crystal	system	theory	remark	result
amorphous indium gallium zinc oxide with an atomic ratio of In:Ga:Zn = 2:2:1	O atom (bonded to 2 Ga and 1 Zn; to 1 In, 2 Ga and 1 Zn without the defect; 3.34 Å from the defect) at interstitial H (charge +1; as a hydroxyl; nearest metals Ga at 2.4 Å, Ga at 2.4 Å, In at 2.9 Å, In at 3.1 Å and Ga at 3.1 Å)	r²SCAN	such values missed their lab check; a learned potential made the glass	¹⁷O NMR quadrupolar coupling parameter C_Q 4.47 MHz; electric field gradient asymmetry parameter 0.44
third transition state in the aqueous oxidation of the Si-Ge bond of Si(GeH3)2(OH)-GeH3 (a cluster model of SiGe) by H2O2	3 further explicit waters, etchant at 1 mol/L, multistep oxidation; at this point: Ge-O forms, Si-Ge breaks, O-O breaks and 3 H transfers	ωB97M-V/SMD//B3LYP-D4	-	bond order (Wiberg) of the Si–Ge linkage to the departing fragment 0.65; intrinsic atomic orbital (IAO) charge on the Si center 0.81 e; IAO partial charge of the leaving germanium atom 0.12 e